Computed values

formula & symmetry & theory & result \\
\hline
ReGa4 & Im-3m, #229 & r2SCAN & dip position in the reflection spectrum 400 nm; reflectivity at the dip wavelength 40 % \\
DyNiGa2 & Cmcm, #63 & r2SCAN & nearest-neighbour Ni–Ga distance 2.47 Å; nearest-neighbour Dy–Ni distance 2.84 Å \\
AgGeTe4 & P21/m, #11 & r2SCAN+rVV10 & ρλ figure of merit along the worst transport axis 76.9 ×10⁻¹⁶ Ω m² \\
Sc4Pd2Pt & R-3m, #166 & r2SCAN & mean Sc Bader volume 12.0 Å³; mean Pd Bader volume 31.4 Å³; mean Pt Bader volume 26.8 Å³ \\
Ca2LaCu2Ge2 & R-3m & r2SCAN+rVV10 & per-atom electron population of the occupied La(5d) states 2.1; band center ε_5d − EF of occupied La states -2.40 eV; per-atom electron population of the occupied La(4f) states 0.2; band center ε_4f − EF of occupied La states -1.53 eV; per-atom electron population of the occupied Cu(3d) states 9.7; band center ε_3d − EF of occupied Cu states -3.18 eV \\
ScInSe2 & R3m, #160 & HSE06 & calculated minimum direct band gap 1.75 eV; calculated SOC-corrected band gap 0.37 eV \\
YRhZnSi2 & I-4m2, #119 & r2SCAN & R(450 nm) 43 %; R(550 nm) 48 %; R(633 nm) 47 %; R(650 nm) 46 % \\
Zr2PdGa3 & Cm & r2SCAN & nearest-neighbour Pd–Ga distance 2.47 Å; shortest Ga–Ga distance 2.52 Å; nearest-neighbour Zr–Ga distance 2.91 Å; nearest-neighbour Zr–Pd distance 2.91 Å \\